{"formula": "GaSe:Cd ([Cd] = 10^16.55 cm⁻³, growth temperature 900 °C, anion share 1)", "xc": "VASP (PBEsol with hybrid band edges)", "base-10 logarithm of the hole concentration per cm³": 15.30, "log₁₀ of the charge carried by compensating defects in e per cm³": 16.55, "dopant supersaturation [eV]": -0.510}